Simulation summary

We ran PBEsol on CsCl3 in R-3m, No. 166 and found that its C44 is -0.80 GPa.
We ran SevenNet-0 (machine-learned potential) on Mo2TiN in P63/mmc, No. 194 and found that its C44 is 27.72 GPa, its ν_H is 0.419, its longitudinal wave velocity of the polycrystalline aggregate is 6.056 km s⁻¹, its aggregate shear-wave velocity V_S is 2.259 km s⁻¹ and its Debye temperature from elastic constants is 323.5 K.
We ran MACE-MPA-0 (machine-learned potential) on Ba2In2P2O in I4/mmm, No. 139 and found that its C44 is 20.00 GPa, its ν_H is 0.303, its longitudinal wave velocity of the polycrystalline aggregate is 3.989 km s⁻¹, its aggregate shear-wave velocity V_S is 2.121 km s⁻¹ and its Debye temperature from elastic constants is 238.2 K.
We ran MACE-MPA-0 (machine-learned potential) on Mn6Al2O in P-3m1, No. 164 and found that its C44 is 34.41 GPa, its ν_H is 0.319, its longitudinal wave velocity of the polycrystalline aggregate is 4.565 km s⁻¹, its aggregate shear-wave velocity V_S is 2.352 km s⁻¹ and its Debye temperature from elastic constants is 314.7 K.
When TiW2Re4 in I4mm is calculated with PET-MAD-S 1.6 (machine-learned potential), the C44 is 114.1 GPa, the ν_H is 0.326, the longitudinal wave velocity of the polycrystalline aggregate is 4.426 km s⁻¹, the aggregate shear-wave velocity V_S is 2.248 km s⁻¹ and the Debye temperature from elastic constants is 302.8 K.
We ran PET-OMat-S (machine-learned potential) on Ba2CoLiN in P4/mmm, No. 123 and found that its C44 is 16.06 GPa, its ν_H is 0.332, its longitudinal wave velocity of the polycrystalline aggregate is 3.881 km s⁻¹, its aggregate shear-wave velocity V_S is 1.945 km s⁻¹ and its Debye temperature from elastic constants is 222.9 K.
We ran PET-MAD-S 1.6 (machine-learned potential) on RbK4CuAs2 in R-3m (on the lattice of RbK4CuSb2) and found that its C44 is 5.14 GPa, its ν_H is 0.259, its longitudinal wave velocity of the polycrystalline aggregate is 2.644 km s⁻¹, its aggregate shear-wave velocity V_S is 1.508 km s⁻¹ and its Debye temperature from elastic constants is 151.2 K.
We ran PET-OMAD-S (machine-learned potential) on Al2Ga3P4As in R3m and found that its C44 is 37.37 GPa, its ν_H is 0.266, its empirically estimated Vickers hardness is 6.429 GPa, its longitudinal wave velocity of the polycrystalline aggregate is 6.006 km s⁻¹, its aggregate shear-wave velocity V_S is 3.393 km s⁻¹ and its Debye temperature from elastic constants is 408.9 K.
When WCrSi3C5 in P3m1, No. 156 is calculated with PET-OMat-S (machine-learned potential), the C44 is 75.55 GPa, the ν_H is 0.271, the longitudinal wave velocity of the polycrystalline aggregate is 7.551 km s⁻¹, the aggregate shear-wave velocity V_S is 4.231 km s⁻¹ and the Debye temperature from elastic constants is 627.3 K.
We ran PBEsol on Cr2FeNi3 in P4/mmm, No. 123 and found that its C44 is 166.4 GPa, its ν_H is 0.293, its longitudinal wave velocity of the polycrystalline aggregate is 6.773 km s⁻¹, its aggregate shear-wave velocity V_S is 3.664 km s⁻¹ and its Debye temperature from elastic constants is 553.1 K.
When CdS in R3m is calculated with Stillinger-Weber (force field), the C44 is 39.02 GPa, the ν_H is 0.222, the longitudinal wave velocity of the polycrystalline aggregate is 4.915 km s⁻¹, the aggregate shear-wave velocity V_S is 2.938 km s⁻¹ and the Debye temperature from elastic constants is 331.8 K. Experiment gives CdS (P63mc) a longitudinal speed of sound of 4.47 km/s and a Debye temperature of 215 K (from elastic constants, low-temperature limit, T = 0). Experiment gives CdS (hexagonal, P63mc) a Poisson's ratio of 0.38 (polycrystal, 293 K). Experiment gives CdS (hexagonal, class 6mm, P63mc) a transverse speed of sound of 1800 m/s (piezoelectrically stiffened shear mode v4D).
We ran MACE-MPA-0 (machine-learned potential) on Ca2YTe3 in P-3m1, No. 164 and found that its C44 is 34.11 GPa, its ν_H is 0.246, its longitudinal wave velocity of the polycrystalline aggregate is 3.909 km s⁻¹, its aggregate shear-wave velocity V_S is 2.268 km s⁻¹ and its Debye temperature from elastic constants is 237.9 K.